We ran hybrid DFT (HSE06) on Va_N in c-boron nitride (net spin 0 μB at charge +3 and 1 μB at charge +2) and found that its mass-weighted displacement ΔQ between the charge states (+3/+2) is 0.89 amu^½ Å and its largest displacement of an atom between the charge states (+3/+2) is 0.13 Å.